Computed values

| Compound | System | Functional | Remark | Result |
|---|---|---|---|---|
| β-Si$_{3}$N$_{4}$(0001) with surface group densities of 6.0 nm⁻² (OH) and 6.0 nm⁻² (NH) | (dimethylamino)trimethylsilane adsorbed, 1.50 nm² supercell | r²SCAN+rVV10 | the slab has a lower form | difference in cell dipole moment, after minus before adsorption (positive if its positive end points outward) 0.76 e Å; vibrational zero-point term in the adsorption energy 0.01 eV; entropy change upon adsorption within the harmonic approximation, T = 250 °C, p = 1 bar -184 J/(mol K) |
| amorphous SiO2 with 4.1 OH per nm² | (tert-butyl)(dimethylamino)dimethylsilane adsorbed, 1.45 nm² cell | r²SCAN+rVV10 | one patch of a glass that a learned potential made; the slab has a lower form | difference in cell dipole moment, after minus before adsorption (positive if its positive end points outward) 0.21 e Å; vibrational zero-point term in the adsorption energy 0.06 eV; entropy change upon adsorption within the harmonic approximation, T = 250 °C, p = 1 bar -217 J/(mol K) |
| bare W(110) surface | (dimethylamino)dimethyl(3,3,3-trifluoropropyl)silane adsorbed, 1.13 nm² supercell | r²SCAN+rVV10 | - | difference in cell dipole moment, after minus before adsorption (positive if its positive end points outward) 0.83 e Å; Δφ on adsorption -1.33 eV; vibrational zero-point term in the adsorption energy -0.02 eV; entropy change upon adsorption within the harmonic approximation, T = 250 °C, p = 1 bar -232 J/(mol K) |
| bare TiN(100) surface | bis(cyclopentadienyl)dihydridomolybdenum adsorbed, 1.16 nm² supercell | r²SCAN+rVV10 | crowded by its periodic images; the adsorbed molecule has a nearly broken bond | difference in cell dipole moment, after minus before adsorption (positive if its positive end points outward) -0.18 e Å; Δφ on adsorption 0.26 eV; vibrational zero-point term in the adsorption energy -0.08 eV; entropy change upon adsorption within the harmonic approximation, T = 250 °C, p = 1 bar -191 J/(mol K) |
| bare Ru(0001) surface | bis(ethylbenzene)molybdenum adsorbed, 1.01 nm² supercell | r²SCAN+rVV10 | crowded by its periodic images; the adsorbed molecule has a nearly broken bond | difference in cell dipole moment, after minus before adsorption (positive if its positive end points outward) 0.97 e Å; Δφ on adsorption -1.78 eV; vibrational zero-point term in the adsorption energy -0.24 eV; entropy change upon adsorption within the harmonic approximation, T = 250 °C, p = 1 bar -204 J/(mol K) |